DFT results

Rb2OsCl5F (I4mm, #107) was studied in r²SCAN+rVV10, where its 2p-projected electron count per F site in the occupied bands equals 5.5 and its occupied F 2p band center relative to the valence band maximum equals -5.25 eV.
Within r²SCAN+rVV10, HgInSeI (P3m1) is found to have a V_zz(I) of 7.48 ×10²¹ V/m², an EFG asymmetry parameter η at the I site of 0.00, an I quadrupolar coupling constant C_Q (absolute value) of 124 MHz and a max. NQR freq. (I) of 37.3 MHz.